crystal & space group & method & result \\
\hline
Zr$_2$NbIn & P4/mmm & r2SCAN & ω$_p$ 4.26 eV; rms electron group velocity at E$_F$ 4.16 ×10⁵ m/s; product of resistivity and mean free path 11.8 ×10⁻¹⁶ Ω m²; ħω_p,min 2.63 eV; ω$_p$,max 4.88 eV; ρλ product along the best axis 9.11 ×10⁻¹⁶ Ω m² \\
La$_2$HfCo & Pnma & r2SCAN & ω$_p$ 1.95 eV; rms electron group velocity at E$_F$ 1.88 ×10⁵ m/s; product of resistivity and mean free path 26.4 ×10⁻¹⁶ Ω m²; ħω_p,min 1.80 eV; ω$_p$,max 2.17 eV; ρλ product along the best axis 22.5 ×10⁻¹⁶ Ω m² \\
La$_2$YScS$_4$ & P2/m & r2SCAN & ω$_p$ 5.05 eV; rms electron group velocity at E$_F$ 6.90 ×10⁵ m/s; product of resistivity and mean free path 14.0 ×10⁻¹⁶ Ω m²; ħω_p,min 4.93 eV; ω$_p$,max 5.24 eV; ρλ product along the best axis 12.9 ×10⁻¹⁶ Ω m² \\
Ag$_5$Sn$_2$Se$_7$ & C2 & r²SCAN+rVV10 & ω$_p$ 1.62 eV; rms electron group velocity at E$_F$ 2.47 ×10⁵ m/s; product of resistivity and mean free path 50.0 ×10⁻¹⁶ Ω m²; ħω_p,min 1.24 eV; ω$_p$,max 1.87 eV; ρλ product along the best axis 37.1 ×10⁻¹⁶ Ω m² \\
Ba$_2$Ag$_7$In$_{12}$ & P$\bar{6}$ & r2SCAN & ω$_p$ 3.69 eV; rms electron group velocity at E$_F$ 5.83 ×10⁵ m/s; product of resistivity and mean free path 22.3 ×10⁻¹⁶ Ω m²; ħω_p,min 3.27 eV; ω$_p$,max 4.42 eV; ρλ product along the best axis 15.9 ×10⁻¹⁶ Ω m² \\
filled skutterudite YbFe$_4$P$_{12}$ & - & r2SCAN & ω$_p$ 1.35 eV; rms electron group velocity at E$_F$ 1.80 ×10⁵ m/s; product of resistivity and mean free path 59.4 ×10⁻¹⁶ Ω m²; transport spin polarization P$_t$ 18 % \\
NbV3Ru4 & P4/mmm & r2SCAN & ω$_p$ 3.96 eV; rms electron group velocity at E$_F$ 3.18 ×10⁵ m/s; product of resistivity and mean free path 11.8 ×10⁻¹⁶ Ω m²; ħω_p,min 1.55 eV; ω$_p$,max 4.72 eV; ρλ product along the best axis 8.51 ×10⁻¹⁶ Ω m² \\
PdZn$_5$ & Pmmn & r2SCAN & ω$_p$ 8.00 eV; rms electron group velocity at E$_F$ 12.2 ×10⁵ m/s; product of resistivity and mean free path 9.65 ×10⁻¹⁶ Ω m²; ħω_p,min 7.53 eV; ω$_p$,max 8.48 eV; ρλ product along the best axis 8.87 ×10⁻¹⁶ Ω m² \\
Ca$_{16}$Mg$_{12}$Pd & Cm & r2SCAN & ω$_p$ 2.09 eV; rms electron group velocity at E$_F$ 2.68 ×10⁵ m/s; product of resistivity and mean free path 32.2 ×10⁻¹⁶ Ω m²; ħω_p,min 2.06 eV; ω$_p$,max 2.15 eV; ρλ product along the best axis 30.2 ×10⁻¹⁶ Ω m² \\
Ba2AuZn & P4/mmm & r2SCAN & ω$_p$ 4.65 eV; rms electron group velocity at E$_F$ 4.89 ×10⁵ m/s; product of resistivity and mean free path 12.2 ×10⁻¹⁶ Ω m²; ħω_p,min 4.61 eV; ω$_p$,max 4.75 eV; ρλ product along the best axis 12.1 ×10⁻¹⁶ Ω m² \\
Mg$_2$Ir$_2$Ge$_3$ & C2/m & r2SCAN & ω$_p$ 4.68 eV; rms electron group velocity at E$_F$ 7.41 ×10⁵ m/s; product of resistivity and mean free path 18.2 ×10⁻¹⁶ Ω m²; ħω_p,min 3.71 eV; ω$_p$,max 5.49 eV; ρλ product along the best axis 14.2 ×10⁻¹⁶ Ω m² \\
RhV$_3$S$_8$ & C2 & r²SCAN+rVV10 & ω$_p$ 0.17 eV; rms electron group velocity at E$_F$ 1.28 ×10⁵ m/s; ħω_p,min 0.07 eV; ω$_p$,max 0.24 eV; transport spin polarization P$_t$ 100 % \\
Eu2RhIrSn4 & Amm2 & r2SCAN & ω$_p$ 3.46 eV; rms electron group velocity at E$_F$ 4.47 ×10⁵ m/s; product of resistivity and mean free path 20.7 ×10⁻¹⁶ Ω m²; ħω_p,min 2.88 eV; ω$_p$,max 4.16 eV; ρλ product along the best axis 14.5 ×10⁻¹⁶ Ω m² \\
Ni$_2$RhCu$_5$ & Pbam & r2SCAN & ω$_p$ 3.30 eV; rms electron group velocity at E$_F$ 2.62 ×10⁵ m/s; product of resistivity and mean free path 13.4 ×10⁻¹⁶ Ω m²; ħω_p,min 2.96 eV; ω$_p$,max 3.79 eV; ρλ product along the best axis 11.0 ×10⁻¹⁶ Ω m² \\
HfNbB4 & P6/mmm & r2SCAN & ω$_p$ 6.94 eV; rms electron group velocity at E$_F$ 8.86 ×10⁵ m/s; product of resistivity and mean free path 9.30 ×10⁻¹⁶ Ω m²; ħω_p,min 6.62 eV; ω$_p$,max 7.10 eV; ρλ product along the best axis 8.81 ×10⁻¹⁶ Ω m² \\
TaPt$_9$Ga$_2$ & P4/mmm & r2SCAN & ω$_p$ 2.73 eV; rms electron group velocity at E$_F$ 3.26 ×10⁵ m/s; product of resistivity and mean free path 23.3 ×10⁻¹⁶ Ω m²; ħω_p,min 2.68 eV; ω$_p$,max 2.84 eV; ρλ product along the best axis 22.8 ×10⁻¹⁶ Ω m² \\
Pd$_5$GaP & P4/mmm & r2SCAN & ω$_p$ 3.14 eV; rms electron group velocity at E$_F$ 7.05 ×10⁵ m/s; product of resistivity and mean free path 37.0 ×10⁻¹⁶ Ω m²; ħω_p,min 2.96 eV; ω$_p$,max 3.47 eV; ρλ product along the best axis 29.0 ×10⁻¹⁶ Ω m² \\
YMgIr$_4$ & F$\bar{4}$3m & r2SCAN & ω$_p$ 3.49 eV; rms electron group velocity at E$_F$ 3.12 ×10⁵ m/s; product of resistivity and mean free path 13.4 ×10⁻¹⁶ Ω m² \\
BaIr$_4$Ga$_6$ & P$\bar{6}$m2 & r2SCAN & ω$_p$ 4.10 eV; rms electron group velocity at E$_F$ 5.19 ×10⁵ m/s; product of resistivity and mean free path 16.4 ×10⁻¹⁶ Ω m²; ħω_p,min 3.10 eV; ω$_p$,max 5.59 eV; ρλ product along the best axis 9.42 ×10⁻¹⁶ Ω m² \\
BaLa$_2$MnN$_4$ & Cmcm & r2SCAN & ω$_p$ 1.70 eV; rms electron group velocity at E$_F$ 4.04 ×10⁵ m/s; product of resistivity and mean free path 72.1 ×10⁻¹⁶ Ω m²; ħω_p,min 0.46 eV; ω$_p$,max 2.85 eV; ρλ product along the best axis 26.1 ×10⁻¹⁶ Ω m² \\
Mo$_2$IrB$_2$ & Pnnm & r2SCAN & ω$_p$ 3.41 eV; rms electron group velocity at E$_F$ 3.25 ×10⁵ m/s; product of resistivity and mean free path 15.1 ×10⁻¹⁶ Ω m²; ħω_p,min 2.80 eV; ω$_p$,max 4.10 eV; ρλ product along the best axis 11.5 ×10⁻¹⁶ Ω m² \\
V$_2$RuPt$_2$ & C2/m & r2SCAN & ω$_p$ 3.07 eV; rms electron group velocity at E$_F$ 2.68 ×10⁵ m/s; product of resistivity and mean free path 16.0 ×10⁻¹⁶ Ω m²; ħω_p,min 2.35 eV; ω$_p$,max 3.43 eV; ρλ product along the best axis 12.6 ×10⁻¹⁶ Ω m² \\
La$_3$Y$_5$Se$_8$ & R$\bar{3}$m & r²SCAN+rVV10 & ω$_p$ 5.29 eV; rms electron group velocity at E$_F$ 7.08 ×10⁵ m/s; product of resistivity and mean free path 13.4 ×10⁻¹⁶ Ω m²; ħω_p,min 5.21 eV; ω$_p$,max 5.45 eV; ρλ product along the best axis 12.5 ×10⁻¹⁶ Ω m² \\
Sr$_4$Pd$_2$Ag$_5$ & P2/m & r2SCAN & ω$_p$ 4.34 eV; rms electron group velocity at E$_F$ 7.04 ×10⁵ m/s; product of resistivity and mean free path 19.2 ×10⁻¹⁶ Ω m²; ħω_p,min 3.87 eV; ω$_p$,max 4.67 eV; ρλ product along the best axis 16.3 ×10⁻¹⁶ Ω m² \\
InGa$_{14}$Bi & Amm2 & r2SCAN & ω$_p$ 6.10 eV; rms electron group velocity at E$_F$ 8.62 ×10⁵ m/s; product of resistivity and mean free path 12.3 ×10⁻¹⁶ Ω m²; ħω_p,min 5.86 eV; ω$_p$,max 6.45 eV; ρλ product along the best axis 11.0 ×10⁻¹⁶ Ω m² \\
Ce$_2$W$_2$N$_5$H & Amm2 & r2SCAN & ω$_p$ 2.78 eV; rms electron group velocity at E$_F$ 2.37 ×10⁵ m/s; product of resistivity and mean free path 22.6 ×10⁻¹⁶ Ω m²; ħω_p,min 1.49 eV; ω$_p$,max 3.44 eV; ρλ product along the best axis 17.1 ×10⁻¹⁶ Ω m² \\
LaCo$_2$Al$_3$ & Cmcm & r2SCAN & ω$_p$ 1.77 eV; rms electron group velocity at E$_F$ 2.44 ×10⁵ m/s; product of resistivity and mean free path 42.4 ×10⁻¹⁶ Ω m²; ħω_p,min 1.04 eV; ω$_p$,max 2.42 eV; ρλ product along the best axis 25.2 ×10⁻¹⁶ Ω m² \\
IrPdPt$_3$ & P$\bar{1}$ & r2SCAN & ω$_p$ 4.41 eV; rms electron group velocity at E$_F$ 2.67 ×10⁵ m/s; product of resistivity and mean free path 7.82 ×10⁻¹⁶ Ω m²; ħω_p,min 4.04 eV; ω$_p$,max 4.76 eV; ρλ product along the best axis 6.98 ×10⁻¹⁶ Ω m² \\
TiCoPd2 & P4/mmm & r2SCAN & ω$_p$ 3.19 eV; rms electron group velocity at E$_F$ 3.52 ×10⁵ m/s; product of resistivity and mean free path 21.6 ×10⁻¹⁶ Ω m²; ħω_p,min 2.92 eV; ω$_p$,max 3.66 eV; ρλ product along the best axis 16.4 ×10⁻¹⁶ Ω m² \\
Y$_3$Pd$_{12}$Sb & P4/mmm & r2SCAN & ω$_p$ 3.07 eV; rms electron group velocity at E$_F$ 4.77 ×10⁵ m/s; product of resistivity and mean free path 27.7 ×10⁻¹⁶ Ω m²; ħω_p,min 2.58 eV; ω$_p$,max 3.30 eV; ρλ product along the best axis 25.0 ×10⁻¹⁶ Ω m² \\
BaCa$_2$LaRh & P4/mmm & r2SCAN & ω$_p$ 2.45 eV; rms electron group velocity at E$_F$ 3.21 ×10⁵ m/s; product of resistivity and mean free path 28.1 ×10⁻¹⁶ Ω m²; ħω_p,min 2.35 eV; ω$_p$,max 2.66 eV; ρλ product along the best axis 25.5 ×10⁻¹⁶ Ω m² \\
FeCoNiAl & F-43m & r2SCAN & ω$_p$ 6.80 eV; rms electron group velocity at E$_F$ 6.77 ×10⁵ m/s; product of resistivity and mean free path 9.80 ×10⁻¹⁶ Ω m²; transport spin polarization P$_t$ 89 % \\